First-principles data

Formula & Space group & Case & Theory & Work function φ [eV] \\
\hline
Al3PdMg3Ge2 (10-10) & P-62m, No. 189 & 5.8 Å slab & hybrid DFT (HSE06) & 4.22 \\
Y4N3 & I4/mmm & (100) surface, 12.2 Å film & HSEsol & 1.98 \\
FeMnYGe2 (100) & I-4m2, No. 119 & 7.8 Å slab & r²SCAN+rVV10 & 4.18 \\
GaTi4C2Se (11-20) & P-6m2, No. 187 & 4.7 Å slab & DFT (r2SCAN) & 3.90 \\
AgMn2Hf3 (110) & P4/mmm, No. 123 & 8.8 Å slab & DFT (PBEsol) & 4.21 \\
MgRuCoGe & F-43m & (110) surface, 14.6 Å film & DFT (r2SCAN) & 4.24 \\
Hf2PtSi2 & P4/mbm & (100) surface, 12.6 Å film & hybrid DFT (HSE06) & 3.57 \\
Zn2Pd6B & - & (111)-cut slab, ≈9-Å-thick layer with the outermost Pd substituted by Ni, indices in the ordered crystal's lattice basis & hybrid DFT (HSE06) & 4.56 \\
AgCa2 (110) & Pnma, No. 62 & 5.3 Å slab & DFT (r2SCAN) & 2.79 \\
ZnAgPdBa & - & (11-20)-cut slab, about 9 Å thick, with magnesium in place of the outermost silver & mBEEF & 3.11 \\
Au2Pt7 (0001) & P-31m, No. 162 & 20.6 Å slab & TM & 5.74 \\
BaKSb (10-10) & P63/mmc, No. 194 & 10.3 Å slab & DFT (r2SCAN) & 3.31 \\
RuB & P63/mmc & (10-10) surface, 12.3 Å film & DFT (PBEsol) & 5.22 \\
rocksalt USb (001) & - & 15.2 Å slab & DFT (r2SCAN) & 3.72 \\
AlPtCaSr (11-20) & R3m, No. 160 & 8.6 Å slab & TM & 3.18 \\
SnZn2Au8 (100) & C2/m, No. 12 & 21.2 Å slab & vdW-DF2 & 5.13 \\
NiPd3Fe4 (010) & C2/m, No. 12 & 4.1 Å slab & DFT (PBEsol) & 4.53 \\
Zn2Pt3Ti2 (0001) & R-3m, No. 166 & 19.9 Å slab & r²SCAN+SOC & 4.47 \\
LaPdNiGe2 & P4/nmm & (100) surface, 8.4 Å film & hybrid DFT (HSE06) & 3.92 \\
Al4V2Y (101) & I4/mmm, No. 139 & 12.3 Å slab & DFT (r2SCAN) & 4.58 \\
FeNiSe4 & C2/m & sheet, 1 layer & DFT-LDA & 5.39 \\
AlZn2PtY4 (11-20) & R-3m, No. 166 & 12.4 Å slab & DFT (r2SCAN) & 3.59 \\
Ga5IrZr3 (10-10) & P-62m, No. 189 & 11.5 Å slab & BEEF-vdW & 3.81 \\
Zn2AgSc (110) & Fm-3m, No. 225 & 18.0 Å slab & r²SCAN+SOC & 3.97 \\
SnInAu2 (11-20) & R3m, No. 160 & 4.0 Å slab & hybrid DFT (HSE06) & 4.31 \\
Co2YBGe (100) & I4mm, No. 107 & 3.7 Å slab & DFT (r2SCAN) & 3.91 \\
MnCrV3 (001) & Cmcm, No. 63 & 8.1 Å slab & r²SCAN-L & 4.68 \\
Sn3Te (110) & P4/mmm, No. 123 & 6.1 Å slab & v2-sregTM & 4.52 \\
Hf2TaNi & P4/mmm & (110) surface, 13.2 Å film & rev-vdW-DF2 & 4.31 \\
InAgAuCa (110) & F-43m, No. 216 & 4.9 Å slab & DFT (r2SCAN) & 3.09 \\
Ba3Au4 & - & (010) film, about 12 Å thick, with Ag for the outermost Au & DFT (PBEsol) & 2.76 \\
In5Ag (010) & Cmmm, No. 65 & 13.1 Å slab & DFT-LDA & 4.36 \\